DFT results

V<sub>5</sub>Mo<sub>4</sub>Mn in P4/mmm was studied in r2SCAN meta-GGA, where its C<sub>11</sub> equals 345 GPa, its C<sub>12</sub> equals 106 GPa, its C<sub>13</sub> equals 111 GPa, its C<sub>33</sub> equals 345 GPa, its C<sub>44</sub> equals 52.3 GPa and its C<sub>66</sub> equals 57.8 GPa. LaMg<sub>3</sub>Ni in P2<sub>1</sub>/m was studied in r2SCAN meta-GGA, where its cell volume per atom equals 22.7 Å3/atom. Within HSE06 hybrid DFT, NaSr<sub>2</sub>PuTe<sub>4</sub> in P2/m is found to have a calculated VBM–CBM gap of 1.63 eV. Within r2SCAN meta-GGA, Mn5As in Cmmm (remark: metallic, and in good metals electrons carry most of the heat) is found to have a K/G of 1.50, a speed of longitudinal sound waves of 4.62 km/s, a v<sub>t</sub> of 2.74 km/s, a mean sound speed of 3.04 km/s, a Debye temperature θ<sub>D</sub> of 372 K and a κ<sub>L</sub>,min of 0.95 W/(m·K). Within r²SCAN+rVV10, EuSn<sub>2</sub>P<sub>2</sub> in R-3m is found to have a density of electronic states at ε<sub>F</sub> of 0.11 per eV per atom. Within r²SCAN+U, Sr<sub>4</sub>Mn<sub>3</sub>Ge<sub>3</sub>O<sub>15</sub> in P6<sub>3</sub>/m is found to have an ε″ (interband, 0.5 eV) of 4.8, an ε″ (interband, 0.75 eV) of 0.04, an ε″ (interband, 1 eV) of 0.00, an ε″ (interband, 1.25 eV) of 0.12, an ε″ (interband, 1.5 eV) of 0.46 and an ε″ (interband, 2 eV) of 0.71. Within r2SCAN meta-GGA, VFe<sub>5</sub>Al<sub>2</sub> in I4/mmm is found to have a wavelength of the reflectance dip of 660 nm and a reflectivity at the dip of 52 %. Within r2SCAN meta-GGA, Fe<sub>3</sub>NiRh<sub>2</sub> in Cmmm is found to have a local magnetic moment on Ni of 0.92 μB.